Computed values

compound; system; method; remark; I–Si bond length in the adsorbate [Å]; Si–H bond length in the adsorbate [Å]
SiH2I2 adsorbed on Si-terminated CoSi2(111) precovered with 3.4 (EtCp) per nm²; surface cell area 1.49 nm²; rev-vdW-DF2; the layer has a lower arrangement that the search missed; 2.46; 1.48